Simulation summary

1. reaction MoH2(cyclo[CCHCHCHCH])(Cp)* → MoH2(Cp)* + cyclo[CCHCHCHCH]* on Mo(111): optB88-vdW//rev-vdW-DF2 (remark: this method puts whole depositions too far uphill) reaction energy (each species adsorbed separately) -0.21 eV